hydroxylated monoclinic ZrO₂(1̄11) surface (4.5 bridging OH/nm²), surface Zr atom (bonded to 6 O, and to C of the adsorbate; 1.2 Å below the adsorbate-free surface's top heavy atom) beside intact adsorbed MgCp2, areal coverage of 0.75 per square nanometer; PBEsol ΔSCF on r2SCAN+rVV10 geometries (remark: its lab check passed, but had no case like this; partly dissociated, with a bond stretched by over 18%; a bond of the surface opens; less sure, as electrons probably drifted into a level that the hole pulls down; less sure for a transition metal in a compound); ΔBE(Zr 3d5/2) vs. the substrate peak 0.11 eV